r2SCAN predicts that La3Gd5O12 (I212121) (at 300 K) has a median free path ℓ of the phonons that carry heat of 110 nm, a median velocity of the phonons responsible for heat conduction of 2.7 km s⁻¹ and a median phonon lifetime (heat-carrying modes) of 32 ps.
r2SCAN gives Mg2Cr3TiS8 (R-3m) (at 600 K) a median free path ℓ of the phonons that carry heat of 53 nm, a median velocity of the phonons responsible for heat conduction of 3.4 km s⁻¹ and a median phonon lifetime (heat-carrying modes) of 14 ps.
r2SCAN gives Gd₄Al₄O₁₁ (Pm, No. 6) (evaluated at temperature T = 300 K) a median free path ℓ of the phonons that carry heat of 86 nm, a median velocity of the phonons responsible for heat conduction of 3.2 km s⁻¹ and a median phonon lifetime (heat-carrying modes) of 23 ps.
r2SCAN gives B8 AlAs (evaluated at temperature T = 300 K) a median free path ℓ of the phonons that carry heat of 7.5 nm, a median velocity of the phonons responsible for heat conduction of 2.9 km s⁻¹ and a median phonon lifetime (heat-carrying modes) of 2.6 ps.
r2SCAN gives Cu₂BeSiS₄ (I4̄2m, No. 121) (evaluated at temperature T = 300 K) a median free path ℓ of the phonons that carry heat of 130 nm, a median velocity of the phonons responsible for heat conduction of 3.2 km s⁻¹ and a median phonon lifetime (heat-carrying modes) of 34 ps.
r2SCAN gives Ca₂SnO₄ (Pbam, No. 55) (evaluated at temperature T = 600 K) a median free path ℓ of the phonons that carry heat of 13 nm, a median velocity of the phonons responsible for heat conduction of 3.5 km s⁻¹ and a median phonon lifetime (heat-carrying modes) of 3.4 ps.
r2SCAN gives La3InO6 (Cmc21) (at 600 K) a median free path ℓ of the phonons that carry heat of 19 nm, a median velocity of the phonons responsible for heat conduction of 2.4 km s⁻¹ and a median phonon lifetime (heat-carrying modes) of 5.9 ps.
r2SCAN gives SrWN₃ (P1, No. 1) (evaluated at temperature T = 300 K) a median free path ℓ of the phonons that carry heat of 33 nm, a median velocity of the phonons responsible for heat conduction of 2.6 km s⁻¹ and a median phonon lifetime (heat-carrying modes) of 12 ps.